Calculated properties

- near-interfacial V_O defect with one F atom added, a-SiO2 on a-InGaZnO4, model #2, 0.4 Å deep in a-SiO2, measured from interface 1: DFT (r2SCAN) (remark: one site in one model; one charge is only metastable; the same calculation in HSE06 missed its lab check) 0/-1 CTL referenced to the VBM of amorphous InGaZnO4 1.71 eV
- an O vacancy with added 2 H near the interface of amorphous Al2O3 on amorphous InGaZnO4, 1.4 Å into the amorphous Al2O3 from interface 2: hybrid DFT (HSE06) (remark: one site in one model; one charge is only metastable; this method missed its lab check) +2/0 CTL referenced to the VBM of amorphous InGaZnO4 3.87 eV
- near-interfacial O_i defect in an a-HfO2/a-InGaZnO4 stack, 1.8 Å into the amorphous HfO2 from interface 1, bonded to 3 Hf at charge +2, bonded to 1 Ga + 2 Hf + 1 In at charge -2: TASK (remark: one site in one model; the defect moves or rebonds away from this site; its depth differs with its charge; the same calculation in HSE06 missed its lab check) 0/-2 CTL referenced to the VBM of amorphous InGaZnO4 1.14 eV